One Cl2 molecule in a-GeS2 was studied in transition-state theory on rev-vdW-DF2 on r2SCAN+rVV10 geometries (remark: not checked against measurements; a learned potential made the glass; may hold only below about 10^3 Pa; for the intact gas, which may also react with the glass; uncertain by an order of magnitude or more; a real film may be far more permeable; in some cells the gas reacts beyond the saddle, or the barrier is only a lower bound for its path, or one of the path's saddles is unconfirmed, so the barrier may be too low), where its log10 of the permeability in mol/(m s Pa) (dilute gas, 25 °C, median over 5 cells) equals -25.8.
One Ne atom in a-Y2Si2O7 was studied in r2SCAN+rVV10 (remark: not checked against measurements; a learned potential made the glass), where its solution energy at the lowest site (from the free gas, negative if bound, median over 5 cells) equals -0.01 eV and its solution energy at the lowest site with zero-point energy (from the free gas, negative if bound, median over 5 cells) equals 0.01 eV.
Within PBEsol ΔSCF on r2SCAN+rVV10 geometries, a C atom (in C2H4; bonded to 2 H and C, and to Pt of the surface; one of 2 alike) of the adsorbed product of the step Et* → CH2=CH2* + H* (earlier: Et is adsorbed alone) on bare Pt(111) (coverage 0.94 per nm²) (remark: not checked against measurements; the program warned about the relaxation's electronic state; the product may have lower forms) is found to have a core-level C 1s binding-energy shift (relative to C bonded to 3 H and C in gaseous C2H6, after adding the adsorbate-free surface's work function) of -1.52 eV.
Pt on Si's site next to Zn on Si's site in diamond cubic Si (Fd-3m) (charge -1, spin 1/2, about Cs symmetry) was studied in r2SCAN on HSE06 geometries (remark: sensitive to the k-mesh), where its net spin on all the Pt atoms equals 0.21 electrons, its net spin on all the Si atoms equals 0.77 electrons and its net spin on all the Zn atoms equals 0.02 electrons.
Within rev-vdW-DF2, an ordered monolayer of the aminosilane C15H33NSi (O-H* + R-SiMe2(NMe2) → O-SiMe2R* + HNMe2, R = undec-10-enyl) on β-Si3N4(0001) substrate with 6.0 OH sites/nm² and 6.0 NH sites/nm² (areal density 2 nm⁻², 1-molecule supercell) is found to have a number of gauche bonds in the tails of 0 per cell, a mean number of bonds to the surface of 1 per molecule and a bond length from the molecule's Si to the surface's O of 1.68 Å.
Within harmonic transition-state theory on RPBE//rev-vdW-DF2, the reaction Ru(C6H6)(chd)* → Ru(C6H6)* + chd* on Ru(10-15) precovered with 1.2 chd per nm² (1.69 nm² cell, chd: 1,3-cyclohexadiene) (remark: an adsorbate's ring lies on the surface, and has nearly left its metal; DFT didn't follow the whole path; may be too fast, as any rise to the separated fragments isn't counted) is found to have a log10 of the forward rate constant in s⁻¹ (200 °C) of 9.7, a log10 of the forward rate constant in s⁻¹ (300 °C) of 10.2 and a log10 of the forward rate constant in s⁻¹ (400 °C) of 10.5.
Interstitial nitrogen (N_i) in zincite (zinc oxide) (charge state +1, 2 unpaired electrons, free-carrier scattering neglected, defect concentration 1 × 10²⁰ cm⁻³, directionally averaged) was studied in r2SCAN + T-matrix and Boltzmann transport (remark: this method missed its lab check on dopants that give free carriers; the defect's scattering is probably a little low; leaves out scattering by the defect's spin or reorientation; rough, as an atom is too loosely held to be harmonic), where its lattice thermal conductivity at 200 K equals 54.5 W/(m K), its lattice thermal conductivity at 400 K equals 26.4 W/(m K) and its lattice thermal conductivity at 600 K equals 17.0 W/(m K).
A Ga atom (bonded to 4 O; 3.59 Å from the defect) at interstitial H (charge -1; as a hydroxyl; nearest metals Ga at 2.5 Å, In at 2.5 Å, In at 2.9 Å, In at 2.9 Å and Ga at 2.9 Å) in amorphous indium gallium oxide with an atomic In:Ga ratio of 2:1 was studied in LAK on r2SCAN geometries (remark: such values missed their lab check; a learned potential made the glass; metals trap two of the electrons, and in HSE06 such forms are almost never as stable as charge +1; includes a lasting rearrangement of the glass; the sign means little, as η is near 1), where its quadrupole coupling C_Q of ⁷¹Ga equals 17.5 MHz.
Within r2SCAN-D4//ωB97X-D3(BJ), the gas-phase dissociative ionization e⁻ + Bi(NMe2)2 → Bi(NMe2) + NMe2⁺ (rearranged) + 2 e⁻ (remark: not checked against measurements; a ground state's spin is unsure) is found to have a thermochemical threshold energy at 0 K of 7.27 eV.
The complex formed by oxygen substituting for nitrogen and oxygen substituting for nitrogen (O_N–O_N) in w-aluminum nitride (charge +1, spin 1/2, about Cs symmetry, nucleus: N with 4 Al at 1.88 to 1.89 Å, 1.88 Å from the atom with the most spin) was studied in HSE06 (remark: this charge is never the stable one), where its isotropic ¹⁴N hyperfine coupling a equals 27.2 MHz, its axial ¹⁴N hyperfine coupling b (A∥ = a + 2b) equals 1.89 MHz, its quadrupole coupling eQVzz/h of ¹⁴N equals -0.38 MHz, its field-gradient asymmetry η equals 0.23, its net spin on the atom (in its Voronoi cell) equals 0.050 electrons and its net s spin on the atom (in its PAW sphere) equals 0.009 electrons.
Within HSE06 ΔSCF on r2SCAN+rVV10 geometries, a surface Hf atom (bonded to 6 O, and to N of the adsorbate; 0.9 Å below the adsorbate-free surface's top heavy atom) beside the adsorbed product of the step SiH2(NEt2)2 → SiH2(NEt2)* + NEt2* on clean monoclinic HfO2(-111) slab (coverage = 0.76/nm2) (remark: its lab check passed, but had no case like this; its calibration, in a metal, may not carry over; the product may have lower forms; less sure for a transition metal in a compound) is found to have a core-level Hf 4f7/2 binding energy (from the vacuum level of the adsorbate-free surface, calibrated to one measured line) of 21.89 eV.
A Zn atom (with a share of the trapped electrons; neighbours O at 1.99, 2.02 and 2.02 Å; nearest metal Ga at 2.62 Å; 1.97 Å from the defect) at an O vacancy with one H 2.2 Å away (charge -1; as H on metal; the missing O was bonded to 1 Ga and 3 Zn; the metals nearest to the vacant site are Ga at 1.5 Å, Zn at 1.7 Å, Zn at 1.8 Å, Zn at 2.0 Å and Ga at 3.3 Å) in amorphous Ga-Zn oxide (Ga:Zn = 1:1) was studied in r2SCAN (remark: such values missed their lab check; a learned potential made the glass; metals trap two of the electrons), where its quadrupole coupling C_Q of ⁶⁷Zn equals 20.4 MHz and its field-gradient asymmetry η equals 0.48.
The band of the rock of CH3 bonded to Ga (2 modes per cell) at the reacting site after the step O-GaMe2* + H2O → O-GaMe(OH)* + CH4 (earlier: GaMe3 binds at O-H and loses Me as CH4) on amorphous InGaZnO4 slab bearing 6.9 OH per square nanometer of surface (slab model with a cell area of 1.2 nm²) was studied in PBEsol (remark: such values missed their lab check in r2SCAN+rVV10; one small patch, and a learned potential made the glass; the product may have lower forms), where its harmonic wavenumber (intensity-weighted mean) equals 729 cm-1.
Within PBEsol ΔSCF on r2SCAN+rVV10 geometries, a surface Al atom (bonded to 3 O, and to N of the adsorbate; 0.2 Å below the adsorbate-free surface's top heavy atom) beside intact adsorbed NH3 on bare a-Al2O3 (coverage = 0.90/nm2) (remark: one small patch, and a learned potential made the glass; its calibration, in a metal, may not carry over) is found to have a core-level Al 2p3/2 binding energy (from the vacuum level of the adsorbate-free surface, calibrated to one measured line) of 79.23 eV.
An O atom (bonded to 1 In and 3 Zn; 2.81 Å from the defect) at an O vacancy with one H 4.1 Å away (charge -1; as H on metal; the missing O was bonded to 2 In and 2 Zn; the metals nearest to the vacant site are Zn at 1.6 Å, In at 1.8 Å, In at 2.5 Å, In at 3.1 Å and Zn at 3.3 Å) in amorphous indium zinc oxide with an atomic In:Zn ratio of 1:1 was studied in r2SCAN (remark: such values missed their lab check; a learned potential made the glass; metals trap two of the electrons, and in HSE06 such forms are almost never as stable as charge +1), where its quadrupole coupling C_Q of ¹⁷O equals 2.03 MHz and its field-gradient asymmetry η equals 0.58.
Within r2SCAN+rVV10//rev-vdW-DF2, CoH(PF3)4 adsorbed on the mixed cobalt/silicon-terminated (100) face of CoSi already covered with 6.4 chlorine atoms per square nanometer (periodic surface cell of 1.56 square nanometres) (remark: the same calculation in rev-vdW-DF2 missed its lab check on clean surfaces; the slab's lower magnetic state isn't used) is found to have an adsorption energy (negative if bound) of -0.60 eV and a change in adsorption energy from the clean surface (positive if weaker) of 0.24 eV.
a single B atom inserted into amorphous Ti42Si8N50 (in one cell, at the most stable site, with nearby atoms Si 1.91, Si 1.98, Ti 2.16, Ti 2.28, Ti 2.34, Ti 2.35 Å away) was studied in r2SCAN (remark: a learned potential made the glass), where its Bader charge of B equals -2.39 e, its rough partial volume of B equals 4.7 Å³ and its largest displacement of a host atom (one of Si) equals 0.78 Å.
Within DD-PBE0 on HSE06 geometries, the complex formed by tin substituting for gallium and a gallium vacancy (Sn_Ga–V_Ga) in zinc-blende gallium arsenide (F-43m) (charge 0, spin 1, about Cs symmetry, nucleus: As with 4 Ga at 2.45 to 2.48 Å, 6.84 Å from the atom with the most spin, mean of 2 alike) (remark: probably depends on the cell's size) is found to have a quadrupole coupling eQVzz/h of ⁷⁵As of 12.8 MHz and a net spin on the atom (in its Voronoi cell) of 0.043 electrons.
2H-WSe2:S (P63/mmc, [S] = 6.7×10²⁰ cm⁻³, 2.08% of Se sites) (periodically doped bulk layered solid, neutral dopants, cell held at the pristine r2SCAN+rVV10 size and shape, no spin-orbit interaction) was studied in TASK on r2SCAN+rVV10 geometries (remark: not checked against measurements), where its shift of the valence band edge on doping (aligned at the host's cores) equals 0.007 eV, its spectral weight kept by the valence band edge equals 100 %, its share of the valence band edge on S equals 0.7 %, its shift of the conduction band edge on doping (aligned at the host's cores) equals 0.007 eV, its spectral weight kept by the conduction band edge equals 99 % and its share of the conduction band edge on S equals 0.4 %.
CdS:Al (wurtzite, P6₃mc) with Al replacing 2.78% of the Cd atoms (5.5×10²⁰ cm⁻³) (without spin-orbit coupling, r2SCAN+rVV10 cell size and shape kept as before doping, periodically spaced neutral dopants) was studied in LAK on r2SCAN geometries (remark: not checked against measurements), where its dopant scattering potential for electrons (rms matrix element times cell volume, between states 0.47 Å⁻¹ apart and 0.85 eV from the band edge) equals 60 eV Å³.
A titanium vacancy (V_Ti) in tetragonal strontium titanate (I4/mcm) (spin magnetic moments of 1 and 0 μB in charge states -3 and -4, respectively) was studied in DD-r2SCAN (remark: one charge is never the lowest (negative U); depends on the cell's size; may include a distortion of the host itself; such values missed their lab check), where its effective phonon energy (charge -3, along the -3/-4 configuration coordinate) equals 31 meV, its relaxation energy (charge -4, from the geometry of charge -3) equals 1.76 eV, its Huang Rhys factor (charge -4, from the geometry of charge -3) equals 46, its effective phonon energy (charge -4, along the -3/-4 configuration coordinate) equals 34 meV and its emission width at 0 K (electron capture at charge -3) equals 0.64 eV.
the reaction of Al(CH3)(NH2)2 with NH3 to form Al(NH2)3 and CH4 in the gas phase was studied in PW6B95-D3(BJ)//ωB97X-D3(BJ) (remark: the same calculation in ωB97M-V missed its lab check on activation energies), where its activation enthalpy at 298 K (from separated reactants, singlet path) equals 47.6 kJ/mol.
adsorbed CH2OH → adsorbed CHOH + adsorbed H on η2-CuAl(001) with Al/Cu termination, lattice axes labelled so that b < c < a was studied in rev-vdW-DF2 (remark: not checked against measurements), where its reaction energy (each species adsorbed separately) equals 0.85 eV.
Within HSE06, the complex formed by lanthanum substituting for zirconium and niobium substituting for zirconium (La_Zr–Nb_Zr) in monoclinic zirconia (P2_1/c) (charge +1, spin 1/2, about C1 symmetry, nucleus: Zr with 7 O at 2.03 to 2.32 Å, 2.23 Å from the atom with the most spin) (remark: a lower, rearranged state exists) is found to have a quadrupole coupling eQVzz/h of ⁹¹Zr of 26.3 MHz, a field-gradient asymmetry η of 0.76, a net spin on the atom (in its Voronoi cell) of 0.004 electrons, a net s spin on the atom (in its PAW sphere) of 0.001 electrons, a net p spin on the atom (in its PAW sphere) of 0.002 electrons and a net d spin on the atom (in its PAW sphere) of 0.001 electrons.